DFT results

LiZn$_{2}$GaSe$_{4}$ [I$\bar{4}$2m] was studied in r²SCAN+rVV10, where its elongation of the equilibrium morphology equals 1.01, its flatness of the equilibrium crystal shape equals 1, its area fraction of the dominant facet family in the Wulff shape equals 56 %, its area-averaged γ of the equilibrium crystal shape (ECS) equals 0.58 J/m^2, its ΔE$_{f}$ (5 nm particle) equals -0.826 eV atom⁻¹ and its particle sphericity from the Wulff construction equals 0.92.
Hf$_{3}$NbB$_{4}$ [Amm2] was studied in r2SCAN meta-GGA, where its elongation of the equilibrium morphology equals 1.06, its flatness of the equilibrium crystal shape equals 1.17, its area fraction of the dominant facet family in the Wulff shape equals 37 %, its area-averaged γ of the equilibrium crystal shape (ECS) equals 2.68 J/m^2, its ΔE$_{f}$ (5 nm particle) equals -0.526 eV atom⁻¹ and its particle sphericity from the Wulff construction equals 0.94.
K2NiF4-type Sr$_{2}$MnO$_{4}$ was studied in r²SCAN+U, where its elongation of the equilibrium morphology equals 1, its flatness of the equilibrium crystal shape equals 1.597, its area fraction of the dominant facet family in the Wulff shape equals 45 %, its area-averaged γ of the equilibrium crystal shape (ECS) equals 0.96 J/m^2, its ΔE$_{f}$ (5 nm particle) equals -2.632 eV atom⁻¹ and its particle sphericity from the Wulff construction equals 0.85.
Within r²SCAN+rVV10, CrB-type SrSi is found to have an elongation of the equilibrium morphology of 1.18, a flatness of the equilibrium crystal shape of 1.21, an area fraction of the dominant facet family in the Wulff shape of 65 %, an area-averaged γ of the equilibrium crystal shape (ECS) of 0.67 J/m^2, a ΔE$_{f}$ (5 nm particle) of -0.407 eV atom⁻¹ and a particle sphericity from the Wulff construction of 0.86.
Within r²SCAN+D4, LiSb$_{2}$Te$_{4}$ [R$\bar{3}$m] is found to have an elongation of the equilibrium morphology of 1, a flatness of the equilibrium crystal shape of 2.21, an area fraction of the dominant facet family in the Wulff shape of 48 %, an area-averaged γ of the equilibrium crystal shape (ECS) of 0.24 J/m^2, a ΔE$_{f}$ (5 nm particle) of -0.248 eV atom⁻¹ and a particle sphericity from the Wulff construction of 0.82.
Within r²SCAN+rVV10, Bi$_{4}$InTe$_{7}$ [P$\bar{3}$m1] is found to have an elongation of the equilibrium morphology of 1, a flatness of the equilibrium crystal shape of 2.543, an area fraction of the dominant facet family in the Wulff shape of 51 %, an area-averaged γ of the equilibrium crystal shape (ECS) of 0.29 J/m^2, a ΔE$_{f}$ (5 nm particle) of -0.184 eV atom⁻¹ and a particle sphericity from the Wulff construction of 0.80.
GaSbO$_{2}$ [P6$_{3}$/mmc] was studied in r2SCAN meta-GGA (remark: with most of the surface rearranged), where its elongation of the equilibrium morphology equals 1, its flatness of the equilibrium crystal shape equals 1.01, its area-averaged γ of the equilibrium crystal shape (ECS) equals 0.45 J/m^2, its ΔE$_{f}$ (5 nm particle) equals -1.350 eV atom⁻¹ and its area fraction of {0001} facets in the Wulff shape equals 0.3 %.
Cd$_{4}$MnTeSe$_{4}$ [I$\bar{4}$] was studied in r²SCAN+rVV10, where its elongation of the equilibrium morphology equals 1.04, its flatness of the equilibrium crystal shape equals 1, its area fraction of the dominant facet family in the Wulff shape equals 63 %, its area-averaged γ of the equilibrium crystal shape (ECS) equals 0.48 J/m^2, its ΔE$_{f}$ (5 nm particle) equals -0.596 eV atom⁻¹ and its particle sphericity from the Wulff construction equals 0.92.